{"formula": "PbSnSb2O8", "sg": "C2/m, #12", "xc": "r²SCAN", "formation energy [eV/atom]": -1.46}